First-principles data

With DFT-PBEsol, we obtain for tetragonal ZrV (P4/nmm) a phonon resistivity ρph perpendicular to c at T = 300 K of 35.89 uOhm cm, a c-axis resistivity due to electron-phonon scattering at 300 K of 64.53 uOhm cm, an electron-phonon coupling constant λ of 0.749 and an electronic mean free path ℓ at 300 K of 2.329 nm.
With DFT (r2SCAN), we obtain for hexagonal ScNi₆P₄ (P6̄m2) a phonon resistivity ρph perpendicular to c at T = 300 K of 42.68 uOhm cm, a c-axis resistivity due to electron-phonon scattering at 300 K of 25.28 uOhm cm, an electron-phonon coupling constant λ of 0.318 and an electronic mean free path ℓ at 300 K of 5.271 nm.
Calculations on tetragonal PtRh (P4/mmm) with DFT-PBEsol yield a phonon resistivity ρph perpendicular to c at T = 300 K of 6.313 uOhm cm, a c-axis resistivity due to electron-phonon scattering at 300 K of 5.771 uOhm cm, an electron-phonon coupling constant λ of 0.442 and an electronic mean free path ℓ at 300 K of 6.092 nm.
Calculations on tetragonal HfNbMo₆ (P4/mmm) with DFT (r2SCAN) yield a phonon resistivity ρph perpendicular to c at T = 300 K of 6.612 uOhm cm, a c-axis resistivity due to electron-phonon scattering at 300 K of 6.403 uOhm cm, an electron-phonon coupling constant λ of 0.321 and an electronic mean free path ℓ at 300 K of 12.48 nm.